Calculated properties

According to r²SCAN with HSE06 band edges, substitutional Ti on the Nb site in Li7NbO6 [R3] (in the growth that favours it most) (remark: The perfect crystal gains by a distortion that a defect or a carrier set off in another calculation, so it is probably unstable at 0 K, and these numbers are for the undistorted form) has an energy of formation for net charge 0 with the electron chemical potential at the VBM of 0.93 eV and an energy of formation for net charge -1 with the electron chemical potential at the VBM of 2.71 eV.

At the r²SCAN with HSE06 band edges level, the O self-interstitial in double perovskite Ca3TeO6 (in the growth that favours it most) shows an energy of formation for net charge +2 with the electron chemical potential at the VBM of 0.92 eV.

At the r²SCAN with HSE06 band edges level, substitutional Gd on the In site in Cu2In2SeS3 [C2] (in the growth that favours it most) shows an energy of formation for net charge 0 with the electron chemical potential at the VBM of 1.14 eV.

According to r²SCAN with HSE06 band edges, N on O's site in La2MoO6 [I41/acd] (site 32g at 0.17 0.08 0.84, in the growth that favours it most) (remark: further charges may be stable) has an energy of formation for net charge +2 with the electron chemical potential at the VBM of 0.36 eV.

At the r²SCAN with HSE06 band edges level, substitutional Gd on the In site in BaIn2O4 [P2_1/m] (site 2e at 0.35 0.25 0.87, in the growth that favours it most) shows an energy of formation for net charge 0 with the electron chemical potential at the VBM of 0.40 eV.

At the r²SCAN with HSE06 band edges level, substitutional Mn on the Y site in cubic Y2O3 (site 8a at 0 0 0, in the growth that favours it most) shows an energy of formation for net charge +1 with the electron chemical potential at the VBM of -1.19 eV and an energy of formation for net charge 0 with the electron chemical potential at the VBM of 1.34 eV.

According to r²SCAN with HSE06 band edges, substitutional Al on the Mg site in Mg2SiO4 [Cmc2_1] (site 4a at 0 0.36 0.17, in the growth that favours it most) (remark: further charges may be stable) has an energy of formation for net charge +1 with the electron chemical potential at the VBM of -3.50 eV and an energy of formation for net charge -1 with the electron chemical potential at the VBM of 8.25 eV.

According to r²SCAN with HSE06 band edges, the Ge self-interstitial in Ca4GeN4 [P2_1/c] (in the growth that favours it most) has an energy of formation for net charge +2 with the electron chemical potential at the VBM of 0.34 eV.

According to r²SCAN with HSE06 band edges, substitutional Ta on the W site in scheelite-type BaWO4 [I4_1/a] (in the growth that favours it most) (remark: further charges may be stable) has an energy of formation for net charge 0 with the electron chemical potential at the VBM of 2.07 eV and an energy of formation for net charge -1 with the electron chemical potential at the VBM of 3.92 eV.

At the r²SCAN with HSE06 band edges level, the Ga self-interstitial in defect chalcopyrite ZnGa2Se4 (in the growth that favours it most) (remark: further charges may be stable) shows an energy of formation for net charge +3 with the electron chemical potential at the VBM of -2.35 eV and an energy of formation for net charge -1 with the electron chemical potential at the VBM of 6.02 eV.

At the r²SCAN with HSE06 band edges level, substitutional Ho on the Ba site in BaZrN2 [P4/nmm] (in the growth that favours it most) (remark: further charges may be stable) shows an energy of formation for net charge +1 with the electron chemical potential at the VBM of -0.24 eV.

According to r²SCAN with HSE06 band edges, substitutional O on the N site in Hf2N2S [Immm] (in the growth that favours it most) (remark: further charges may be stable) has an energy of formation for net charge +1 with the electron chemical potential at the VBM of -1.88 eV and an energy of formation for net charge 0 with the electron chemical potential at the VBM of 1.31 eV.

According to r²SCAN with HSE06 band edges, interstitial Mg in calcium ferrite-type MgAl2O4 [Pnma] (in the growth that favours it most) (remark: further charges may be stable) has an energy of formation for net charge +1 with the electron chemical potential at the VBM of 2.70 eV and an energy of formation for net charge 0 with the electron chemical potential at the VBM of 8.80 eV.

At the r²SCAN with HSE06 band edges level, C vacancy in Al6C3N2 [R-3m] (site 6c at 0 0 0.13, in the growth that favours it most) (remark: further charges may be stable) shows an energy of formation for net charge +2 with the electron chemical potential at the VBM of -0.27 eV.

At the r²SCAN with HSE06 band edges level, Gd on Cd's site in Cd3O2S [Cc] (site 4a at 0.06 0.23 0.51, in the growth that favours it most) (remark: further charges may be stable) shows an energy of formation for net charge +1 with the electron chemical potential at the VBM of -0.94 eV and an energy of formation for net charge 0 with the electron chemical potential at the VBM of 0.19 eV.

At the r²SCAN with HSE06 band edges level, substitutional C on the O site in Hf3O3N2 [Cm] (site 2a at 0.11 0 0.18, in the growth that favours it most) (remark: further charges may be stable) shows an energy of formation for net charge +4 with the electron chemical potential at the VBM of -4.45 eV, an energy of formation for net charge +3 with the electron chemical potential at the VBM of -2.28 eV, an energy of formation for net charge +2 with the electron chemical potential at the VBM of -0.04 eV, an energy of formation for net charge -1 with the electron chemical potential at the VBM of 5.48 eV and an energy of formation for net charge -2 with the electron chemical potential at the VBM of 7.06 eV.

At the r²SCAN with HSE06 band edges level, Cl on O's site in GeTa2O6 [Cc] (site 4a at 0.42 0.42 0.08, in the growth that favours it most) shows an energy of formation for net charge +1 with the electron chemical potential at the VBM of -0.10 eV.

According to r²SCAN with HSE06 band edges, a Nb-on-Mg antisite in LaMg2NbN4 [Pmn2_1] (in the growth that favours it most) has an energy of formation for net charge +3 with the electron chemical potential at the VBM of -4.68 eV, an energy of formation for net charge +2 with the electron chemical potential at the VBM of -2.32 eV, an energy of formation for net charge +1 with the electron chemical potential at the VBM of 0.21 eV, an energy of formation for net charge 0 with the electron chemical potential at the VBM of 3.18 eV, an energy of formation for net charge -1 with the electron chemical potential at the VBM of 6.45 eV and an energy of formation for net charge -2 with the electron chemical potential at the VBM of 9.99 eV.

According to r²SCAN with HSE06 band edges, the Ti self-interstitial in PbTi2O6 [C2/m] (in equilibrium with the phases into which the crystal would decompose) (remark: further charges may be stable) has an energy of formation for net charge +3 with the electron chemical potential at the VBM of -3.00 eV, an energy of formation for net charge +2 with the electron chemical potential at the VBM of -0.86 eV and an energy of formation for net charge +1 with the electron chemical potential at the VBM of 1.33 eV.

According to r²SCAN with HSE06 band edges, the In self-interstitial in ordered In0.75Al0.25N [Cm] (in equilibrium with the phases into which the crystal would decompose) (remark: further charges may be stable) has an energy of formation for net charge +3 with the electron chemical potential at the VBM of -0.10 eV, an energy of formation for net charge +2 with the electron chemical potential at the VBM of 1.21 eV, an energy of formation for net charge +1 with the electron chemical potential at the VBM of 2.56 eV and an energy of formation for net charge 0 with the electron chemical potential at the VBM of 3.96 eV.

According to r²SCAN with HSE06 band edges, the Si self-interstitial in Ca5Si2N6 [C2/m] (in the growth that favours it most) has an energy of formation for net charge +3 with the electron chemical potential at the VBM of -0.74 eV.

According to r²SCAN with HSE06 band edges, substitutional vanadium on the Hf site in KHfS2F [P2_1/m] (in the growth that favours it most) has an energy of formation for net charge +1 with the electron chemical potential at the VBM of 0.14 eV and an energy of formation for net charge 0 with the electron chemical potential at the VBM of 0.92 eV.

At the r²SCAN with HSE06 band edges level, V on Ca's site in CaF2 [Fm-3m] (in the growth that favours it most) shows an energy of formation for net charge +3 with the electron chemical potential at the VBM of -8.78 eV, an energy of formation for net charge +2 with the electron chemical potential at the VBM of -7.25 eV, an energy of formation for net charge +1 with the electron chemical potential at the VBM of -4.83 eV, an energy of formation for net charge 0 with the electron chemical potential at the VBM of 0.81 eV and an energy of formation for net charge -1 with the electron chemical potential at the VBM of 9.68 eV.

At the r²SCAN with HSE06 band edges level, substitutional Al on the Hf site in Hf3GeO8 [P-43m] (in the growth that favours it most) shows an energy of formation for net charge 0 with the electron chemical potential at the VBM of 2.63 eV and an energy of formation for net charge -1 with the electron chemical potential at the VBM of 3.95 eV.

According to r²SCAN with HSE06 band edges, substitutional Ti on the Nb site in InNbO4 [P2/c] (in the growth that favours it most) (remark: further charges may be stable) has an energy of formation for net charge +3 with the electron chemical potential at the VBM of -0.96 eV, an energy of formation for net charge +2 with the electron chemical potential at the VBM of -0.10 eV, an energy of formation for net charge +1 with the electron chemical potential at the VBM of 0.64 eV and an energy of formation for net charge -1 with the electron chemical potential at the VBM of 2.93 eV.

According to r²SCAN+rVV10 with HSE06 band edges, Nb on Ti's site in alpha-TiNI [Pmmn] (in equilibrium with the phases into which the crystal would decompose) (remark: further charges may be stable) has an energy of formation for net charge +1 with the electron chemical potential at the VBM of -0.65 eV and an energy of formation for net charge 0 with the electron chemical potential at the VBM of -0.10 eV.

According to r²SCAN with HSE06 band edges, substitutional Mn on the Ca site in chromatite (CaCrO4) (in the growth that favours it most) has an energy of formation for net charge +1 with the electron chemical potential at the VBM of -0.34 eV and an energy of formation for net charge 0 with the electron chemical potential at the VBM of 1.64 eV.

According to r²SCAN with HSE06 band edges, substitutional Ta on the Hf site in Ba3HfF10 [Cmcm] (in the growth that favours it most) has an energy of formation for net charge +1 with the electron chemical potential at the VBM of -6.06 eV, an energy of formation for net charge 0 with the electron chemical potential at the VBM of 0.04 eV and an energy of formation for net charge -1 with the electron chemical potential at the VBM of 8.50 eV.

According to r²SCAN with HSE06 band edges, the N self-interstitial in Ga7BN8 [Cm] (in the growth that favours it most) (remark: further charges may be stable) has an energy of formation for net charge +3 with the electron chemical potential at the VBM of 1.40 eV.

According to r²SCAN with HSE06 band edges, a Sb-on-As antisite in SbO(AsO4) [P2_12_12_1] (in the growth that favours it most) has an energy of formation for net charge +1 with the electron chemical potential at the VBM of -0.05 eV and an energy of formation for net charge 0 with the electron chemical potential at the VBM of 0.95 eV.

At the r²SCAN with HSE06 band edges level, substitutional Ni on the Zn site in Zn2VN3 [Cmc2_1] (in equilibrium with the phases into which the crystal would decompose) (remark: further charges may be stable) shows an energy of formation for net charge +3 with the electron chemical potential at the VBM of 2.42 eV.

At the r²SCAN with HSE06 band edges level, the Zn self-interstitial in LiNbO3-type ZnTiO3 [R3c] (in the growth that favours it most) (remark: further charges may be stable) shows an energy of formation for net charge +1 with the electron chemical potential at the VBM of -0.62 eV.